Calculated properties

Formula, System, Method, Remark, Initial-state Zn 1s binding-energy shift (relative to its element's mean in the defect-free film) [eV], Initial-state Zn 1s binding-energy shift (relative to the same atom without the defect) [eV]
InGaZnO4 in the amorphous phase, "Zn atom (bonded to 4 O; 3.96 Å from the defect) at interstitial H (charge -1; as H on metal; nearest metals Ga at 1.6 Å, Zn at 2.0 Å, Ga at 2.8 Å, In at 3.0 Å and Ga at 3.3 Å)", DFT (r2SCAN), "not checked against measurements; a learned potential made the glass; usually not the lowest form at this charge; includes a lasting rearrangement of the glass; without the cell's charged background, about 0.2 eV higher per unit of positive charge; with the core hole its sign may differ", 0.10, 0.20